{"formula": "bare (010) surface of NiSi (space group Pnma, b < a and b < c)", "case": "surface Si atom (bonded to 4 Ni and Si, and to Pt of the adsorbate; 0.1 Å above the adsorbate-free surface's top heavy atom) beside reacted Pt(MeCp)Me3 (split into C2H6Pt (on Ni and Si), C6H7 (on Ni and Si) and CH3 (on Si)), areal coverage of 0.89 per square nanometer", "xc": "PBEsol ΔSCF on r2SCAN+rVV10 geometries", "remark": "its lab check passed, but had no case like this; the thin slab distorts; the surface is metastable, as it has a lower form; other products may be lower", "Si 2p3/2 binding energy (referenced to the Fermi level, calibrated to one measured line) [eV]": 99.23, "ΔE_B(Si 2p3/2) relative to the substrate line [eV]": -0.54}
{"formula": "clean Si(111)-(2×2) adatom–rest-atom surface", "case": "surface Si atom (bonded to 3 Si, and to C of the adsorbate; 1.0 Å below the adsorbate-free surface's top heavy atom) beside intact adsorbed aniline, areal coverage of 0.65 per square nanometer", "xc": "HSE06 ΔSCF on r2SCAN+rVV10 geometries", "remark": "the real surface's full reconstruction is left out", "Si 2p3/2 binding energy (referenced to the vacuum level of the adsorbate-free surface, calibrated to one measured line) [eV]": 104.29, "ΔE_B(Si 2p3/2) relative to the substrate line [eV]": 0.19}
{"formula": "silylated SiO2 (α-cristobalite, (101) face) with 2.4 –OSi(CH₃)₃ and 2.4 residual OH per nm²", "case": "surface Si atom (bonded to O and 2 C, and to Si of the adsorbate; 1.4 Å below the adsorbate-free surface's top heavy atom) beside reacted SiF2 (turned into CH3F2Si (with CH3 from the slab, on Si)), areal coverage of 0.61 per square nanometer", "xc": "PBEsol ΔSCF on r2SCAN+rVV10 geometries", "remark": "its lab check passed, but had no case like this; one of several forms of this termination; other products may be lower", "Si 2p3/2 binding energy (referenced to the vacuum level of the adsorbate-free surface, calibrated to one measured line) [eV]": 105.74, "ΔE_B(Si 2p3/2) relative to the substrate line [eV]": -1.84}
{"formula": "(100)-oriented Si0.5Ge0.5 with a bare surface (tilted dimers, p(2×2) superstructure)", "case": "surface Si atom (bonded to Si and 2 Ge, and to F of the adsorbate; 0.5 Å below the adsorbate-free surface's top heavy atom; one of 2 alike) beside reacted ClF3 (split into Cl (on Ge) and 3 × F (on Si)), areal coverage of 0.82 per square nanometer", "xc": "PBEsol ΔSCF on r2SCAN+rVV10 geometries", "remark": "one random arrangement of the alloy; other products may be lower", "Si 2p3/2 binding energy (referenced to the vacuum level of the adsorbate-free surface, calibrated to one measured line) [eV]": 105.25, "ΔE_B(Si 2p3/2) relative to the substrate line [eV]": 0.96}
{"formula": "clean C54-TiSi2(001)", "case": "surface Si atom (bonded to 2 Si and 3 Ti, and to S of the adsorbate; 0.1 Å below the adsorbate-free surface's top heavy atom) beside adsorbed atomic S, areal coverage of 0.64 per square nanometer", "xc": "r2SCAN ΔSCF on r2SCAN+rVV10 geometries", "remark": "its lab check passed, but had no case like this; the thin slab distorts; the surface is metastable, as it has a lower form", "Si 2p3/2 binding energy (referenced to the Fermi level, calibrated to one measured line) [eV]": 99.63, "ΔE_B(Si 2p3/2) relative to the substrate line [eV]": 0.66, "Si 2p3/2 initial-state shift vs. the substrate line [eV]": 0.68, "relaxation contribution to the Si 2p3/2 chemical shift with respect to the substrate peak [eV]": -0.02}